hexagonal GaN, Li-for-Ga substitution (Li(Ga)), charge 0, spin 1, about Cs symmetry, nucleus: Ga with 4 N at 1.89 to 1.97 Å, 3.86 Å from the atom with the most spin, mean of 2 alike by HSE06 (remark: the isotropic part lacks core polarization) → principal value of A(⁶⁹Ga) closest to zero -4.93 MHz, intermediate-magnitude principal value of the ⁶⁹Ga hyperfine tensor -5.45 MHz, principal value of A(⁶⁹Ga) with the greatest magnitude -5.71 MHz